Task: estimate the PBEsol ΔSCF on r2SCAN+rVV10 geometries result for an F atom (in F3S; bonded to S; F-S 1.59 Å) of reacted SF4 (split into F3S (on Ge) and F (on Si)) on Si0.5Ge0.5(100)-(2×1):H with one H per dimer atom (coverage 0.82 × 10¹⁴ cm⁻²) (remark: its lab check passed, but had no case like this; one random arrangement of the alloy; other products may be lower; less sure, as electrons probably drifted into a level that the hole pulls down).
Answer: core-level F 1s binding energy (from the vacuum level of the adsorbate-free surface, calibrated to one measured line) 690.97 eV

Task: estimate the HSE06 ΔSCF on r2SCAN+rVV10 geometries result for an F atom (bonded to Mo; F-Mo 1.84 Å) of intact adsorbed MoF6 on bare monoclinic HfO2(001) (coverage 0.95 per nm²) (remark: its lab check passed, but had no case like this; the surface is metastable, as it has a lower form; partly dissociated, with a bond stretched by over 18%; at best metastable, as a reacted form is lower; a bond of the surface opens; less sure, as electrons probably drifted into a level that the hole pulls down).
Answer: core-level F 1s binding energy (from the vacuum level of the adsorbate-free surface, calibrated to one measured line) 690.69 eV

Task: estimate the PBEsol ΔSCF on r2SCAN+rVV10 geometries result for an F atom (bonded to Ge of the surface) of reacted NF3 (split into F2N (on Ge) and F (on Ge)) on Ge(100)-2×1 surface saturated with H–Ge–Ge–OH dimers, all oriented the same way within a row (coverage 0.78 × 10¹⁴ cm⁻²) (remark: other products may be lower).
Answer: core-level F 1s binding energy (from the vacuum level of the adsorbate-free surface, calibrated to one measured line) 689.02 eV

Q: What does r2SCAN ΔSCF on r2SCAN+rVV10 geometries give for an F atom (in C5HF4O2; bonded to C; one of 4 alike) of reacted hexafluoroacetylacetone (enol) (split into C5HF4O2 (on Ti), 2 × F (on Ti) and H (on Ti)) on clean Ti(0001) (coverage 0.84 × 10¹⁴ cm⁻²) (remark: its lab check passed, but had no case like this; other products may be lower)?
A: The core-level F 1s binding energy (from the Fermi level, calibrated to one measured line) is 687.94 eV.

Task: estimate the PBEsol ΔSCF on r2SCAN+rVV10 geometries result for an F atom (bonded to Si of the surface; F-surface Si 1.64 Å) of reacted XeF2 (split into Xe (with no bond to the surface) and 2 × F (on Si)) on Cl-terminated Si(111) (one Cl per top-layer Si atom) (coverage 0.87 × 10¹⁴ cm⁻²) (remark: its lab check passed, but had no case like this; other products may be lower).
Answer: core-level F 1s binding energy (from the vacuum level of the adsorbate-free surface, calibrated to one measured line) 691.42 eV

Q: What does r2SCAN ΔSCF on r2SCAN+rVV10 geometries give for an F atom (bonded to Zr of the surface) of reacted SF4 (split into F3S (on O and Zr) and F (on Zr)) on pristine monoclinic ZrO2(-111) (coverage 0.75 × 10¹⁴ cm⁻²) (remark: its lab check passed, but had no case like this; other products may be lower)?
A: The core-level F 1s binding energy (from the vacuum level of the adsorbate-free surface, calibrated to one measured line) is 689.10 eV.

Task: estimate the r2SCAN ΔSCF on r2SCAN+rVV10 geometries result for an F atom (in F5Mo; bonded to Mo) of the adsorbed product of the step MoF6 → MoF5* + F* on clean Cu(111) (coverage 1.14 × 10¹⁴ cm⁻²) (remark: its lab check passed, but had no case like this; may be in another magnetic state; the product may have lower forms).
Answer: core-level F 1s binding energy (from the Fermi level, calibrated to one measured line) 682.86 eV

Task: estimate the r2SCAN ΔSCF on r2SCAN+rVV10 geometries result for an F atom (bonded to Ga of the surface; F-surface Ga 1.77 Å) of reacted NF3 (split into FN (on As and Ga) and 2 × F (on Ga)) on bare GaAs(110) surface (coverage 0.74 × 10¹⁴ cm⁻²) (remark: its lab check passed, but had no case like this; other products may be lower).
Answer: core-level F 1s binding energy (from the vacuum level of the adsorbate-free surface, calibrated to one measured line) 688.04 eV

Task: estimate the HSE06 ΔSCF on r2SCAN+rVV10 geometries result for an F atom (bonded to 2 La of the surface) of reacted SF6 (split into F4S (on La) and 2 × F (on La)) on bare hexagonal La2O3(0001) (coverage 0.83 per nm²) (remark: its lab check passed, but had no case like this; other products may be lower; a little less sure, as it converged slowly).
Answer: core-level F 1s binding energy (from the vacuum level of the adsorbate-free surface, calibrated to one measured line) 688.55 eV

Q: What does r2SCAN ΔSCF on r2SCAN+rVV10 geometries give for an F atom (in F5Mo; bonded to Mo, and to In of the surface; F-Mo 2.08 Å, F-surface In 2.12 Å) of reacted MoF6 (split into F5MoO (with O from the slab, on In) and F (on In)) on surface-fluorinated bixbyite In2O3(111) (3.4 F_br/nm²) (coverage 0.56 × 10¹⁴ cm⁻²) (remark: its lab check passed, but had no case like this; other products may be lower)?
A: The core-level F 1s binding energy (from the vacuum level of the adsorbate-free surface, calibrated to one measured line) is 690.38 eV.

Task: estimate the PBEsol ΔSCF on r2SCAN+rVV10 geometries result for an F atom (bonded to Ga of the surface) of reacted SF6 (split into F3S (with no bond to the surface), F (on In), F (on As) and F (on Ga)) on bare In0.5Ga0.5As(110) (coverage 0.69 per nm²) (remark: its lab check passed, but had no case like this; the alloy is an ordered stand-in; other products may be lower).
Answer: core-level F 1s binding energy (from the vacuum level of the adsorbate-free surface, calibrated to one measured line) 688.99 eV

Task: estimate the PBEsol ΔSCF on r2SCAN+rVV10 geometries result for an F atom (bonded to C; F-C 1.37 Å; one of 4 alike) of intact adsorbed hexafluorobutadiene on bare GaN(10-10) (coverage 1.01 per nm²) (remark: its lab check passed, but had no case like this).
Answer: core-level F 1s binding energy (from the vacuum level of the adsorbate-free surface, calibrated to one measured line) 691.22 eV

Q: What does PBEsol ΔSCF on HSE06 geometries give for an added F atom (bonded to 2 Al at 1.82 to 1.88 Å with an angle of 166°; 2.9 Å into the amorphous Al2O3 from the interface) at an O vacancy with added 2 F (charge 0; 2.3 Å into the amorphous Al2O3 from the interface) in a stack of amorphous InGaZnO4 with an amorphous Al2O3 overlayer (remark: atoms' shifts narrowly missed their lab check; one small model of the interface)?
A: The core-level F 1s binding energy (on a scale that puts the mean O 1s line of the amorphous Al2O3 at 531 eV, calibrated to one measured line of each element) is 685.86 eV.

Task: estimate the RPBE ΔSCF on r2SCAN+rVV10 geometries result for an F atom (bonded to C; one of 3 alike) of intact adsorbed CF3 on clean NiSi(010) slab (Miller indices referred to the Pnma cell with b shortest) (coverage 0.89 × 10¹⁴ cm⁻²) (remark: its lab check passed, but had no case like this; the thin slab distorts; the surface is metastable, as it has a lower form; at best metastable, as a reacted form is lower).
Answer: core-level F 1s binding energy (from the Fermi level, calibrated to one measured line) 686.61 eV

Q: What does PBEsol ΔSCF on r2SCAN+rVV10 geometries give for a surface F atom (bonded to Al, and to In of the adsorbate; 0.1 Å below the adsorbate-free surface's top heavy atom; one of 2 alike) beside reacted InMe3 (split into C2H6In (on Al and F) and CH3 (on Al)) on F/AlN(0001) at θ = 0.75 F per surface Al (coverage 1.00 × 10¹⁴ cm⁻²) (remark: its lab check passed, but had no case like this; the slab has an unscreened polarization field; the slab's own field lowers the top's lines by roughly 0.55 eV against the substrate's; other products may be lower)?
A: The core-level F 1s binding energy (from the vacuum level of the adsorbate-free surface, calibrated to one measured line) is 691.77 eV.

Q: What does r2SCAN ΔSCF on r2SCAN+rVV10 geometries give for an F atom (bonded to W, and to W of the surface; one of 3 alike) of intact adsorbed WF6 on clean W(110) (coverage 0.88 × 10¹⁴ cm⁻²) (remark: its lab check passed, but had no case like this; at best metastable, as a reacted form is lower)?
A: The core-level F 1s binding energy (from the Fermi level, calibrated to one measured line) is 684.86 eV.

Task: estimate the r2SCAN ΔSCF on r2SCAN+rVV10 geometries result for an F atom (in C4F5; bonded to C; F-C 1.39 Å; one of 4 alike) of reacted hexafluorobutadiene (split into F (on Ga) and C4F5 (on Ga and O)) on clean β-Ga2O3(010) surface (coverage 0.73 × 10¹⁴ cm⁻²) (remark: its lab check passed, but had no case like this; the surface is metastable, as it has a lower form; other products may be lower).
Answer: core-level F 1s binding energy (from the vacuum level of the adsorbate-free surface, calibrated to one measured line) 691.83 eV

Q: What does r2SCAN ΔSCF on r2SCAN+rVV10 geometries give for an F atom (bonded to Ta; 3.1 Å above the adsorbate-free surface's top heavy atom; one of 2 alike) of intact adsorbed TaF5 on bare Ir(111) (coverage 0.98 per nm²) (remark: its lab check passed, but had no case like this)?
A: The core-level F 1s binding energy (from the Fermi level, calibrated to one measured line) is 684.43 eV.

Task: estimate the PBEsol ΔSCF on r2SCAN+rVV10 geometries result for an F atom (bonded to W; one of 4 alike) of intact adsorbed WF6 on bare, unpassivated amorphous Al2O3 (coverage 0.90 × 10¹⁴ cm⁻²) (remark: its lab check passed, but had no case like this; one small patch, and a learned potential made the glass; partly dissociated, with a bond stretched by over 18%; at best metastable, as a reacted form is lower; less sure, as electrons probably drifted into a level that the hole pulls down).
Answer: core-level F 1s binding energy (from the vacuum level of the adsorbate-free surface, calibrated to one measured line) 691.64 eV

Q: What does PBEsol ΔSCF on r2SCAN+rVV10 geometries give for an F atom (in F6Mo; bonded to Mo; one of 3 alike) of reacted MoF6 (turned into F6MoO (with O from the slab, on Zn)) on hydroxylated wurtzite ZnO(10-10) with 3.0 terminal OH, 3.0 bridging OH and 3.0 H2O per nm² (coverage 0.75 × 10¹⁴ cm⁻²) (remark: its lab check passed, but had no case like this; other products may be lower)?
A: The core-level F 1s binding energy (from the vacuum level of the adsorbate-free surface, calibrated to one measured line) is 689.16 eV.

Q: What does HSE06 ΔSCF on r2SCAN+rVV10 geometries give for an F atom (in C2HF3O2; bonded to C; one of 3 alike) of reacted CF3COOH (inserted into a surface Si-N bond) on amorphous Si2N2O with 1.7 NH2, 3.4 OH and 3.4 NH per nm² (coverage 0.85 per nm²) (remark: its lab check passed, but had no case like this; one small patch, and a learned potential made the glass; the surface is metastable, as it has a lower form; other products may be lower)?
A: The core-level F 1s binding energy (from the vacuum level of the adsorbate-free surface, calibrated to one measured line) is 693.16 eV.

Q: What does HSE06 ΔSCF on r2SCAN+rVV10 geometries give for an F atom (bonded to B; one of 2 alike) of intact adsorbed BF3 on pristine (101) facet of anatase TiO2 (coverage 0.86 × 10¹⁴ cm⁻²) (remark: its lab check passed, but had no case like this)?
A: The core-level F 1s binding energy (from the vacuum level of the adsorbate-free surface, calibrated to one measured line) is 690.92 eV.

Q: What does PBEsol ΔSCF on r2SCAN+rVV10 geometries give for an F atom (bonded to C; one of 6 alike) of intact adsorbed hexafluoroacetylacetone (enol) on (111) face of TiN with NH filling all positions of the missing next nitrogen layer (coverage 1.08 × 10¹⁴ cm⁻²) (remark: its lab check passed, but had no case like this; an idealized termination; a bond of the surface opens)?
A: The core-level F 1s binding energy (from the Fermi level, calibrated to one measured line) is 688.06 eV.

Task: estimate the PBEsol ΔSCF on r2SCAN+rVV10 geometries result for an F atom (bonded to Ta; one of 3 alike) of intact adsorbed TaF5 on bare CoSi2(111), ending in a Si-Co-Si trilayer (coverage 0.91 per nm²) (remark: its lab check passed, but had no case like this; partly dissociated, with a bond stretched by over 18%).
Answer: core-level F 1s binding energy (from the Fermi level, calibrated to one measured line) 684.99 eV

Task: estimate the PBEsol ΔSCF on HSE06 geometries result for an added F atom (bonded to 1 Ga at 1.83 Å and 1 Al at 1.96 Å with an angle of 136°; 0.7 Å into the amorphous Al2O3 from the interface at the Ga face (0001) of Al0.25Ga0.75N) at a Ga dangling bond (backed by three N) with added F (charge 0; 0.2 Å into the Al0.25Ga0.75N from the interface at the Ga face (0001) of Al0.25Ga0.75N) in a stack of Al2O3 layer on the (0001) surface of Al0.25Ga0.75N (remark: atoms' shifts narrowly missed their lab check; one small model of the interface; the glass has partly ordered).
Answer: core-level F 1s binding energy (from the valence band maximum of Al0.25Ga0.75N, calibrated to one measured line) 683.99 eV

Task: estimate the HSE06 ΔSCF on r2SCAN+rVV10 geometries result for an F atom (bonded to P of the surface) of reacted SF6 (split into F3S (with no bond to the surface), 2 × F (on In) and F (on P)) on bare InP(110) surface (coverage 0.68 × 10¹⁴ cm⁻²) (remark: its lab check passed, but had no case like this; other products may be lower).
Answer: core-level F 1s binding energy (from the vacuum level of the adsorbate-free surface, calibrated to one measured line) 690.72 eV

Q: What does HSE06 ΔSCF on r2SCAN+rVV10 geometries give for an F atom (bonded to Mo; accepting 2 H bonds from N) of intact adsorbed MoF6 on (0001) face of beta-Si3N4 bearing 6.0 OH and 6.0 NH species per square nanometre (coverage 0.67 × 10¹⁴ cm⁻²) (remark: its lab check passed, but had no case like this; the surface is metastable, as it has a lower form; a bond of the surface opens; less sure, as electrons probably drifted into a level that the hole pulls down)?
A: The core-level F 1s binding energy (from the vacuum level of the adsorbate-free surface, calibrated to one measured line) is 689.67 eV.

Task: estimate the HSE06 ΔSCF on HSE06+D3(BJ) geometries result for an added F atom (bonded to 1 Hf at 1.92 Å; 0.1 Å into the monolayer WSe2 from the interface) at a Se vacancy with added 2 F (charge -1; spin moment 1 μB; 1.3 Å into the monolayer WSe2 from the interface) in a stack of a-HfO2-coated WSe2 monolayer (remark: atoms' shifts narrowly missed their lab check; one small model of the interface; the mean of any spin-split line).
Answer: core-level F 1s binding energy (from the valence band maximum of monolayer WSe2, calibrated to one measured line) 682.95 eV

Task: estimate the HSE06 ΔSCF on r2SCAN+rVV10 geometries result for an F atom (in a molecule with no bond to the surface; bonded to Cl) of intact adsorbed ClF3 on amorphous InGaZnO4 with 6.9 OH per nm² (coverage 0.86 per nm²) (remark: its lab check passed, but had no case like this; one small patch, and a learned potential made the glass; the surface is metastable, as it has a lower form; at best metastable, as a reacted form is lower; less sure, as electrons probably drifted into a level that the hole pulls down).
Answer: core-level F 1s binding energy (from the vacuum level of the adsorbate-free surface, calibrated to one measured line) 689.84 eV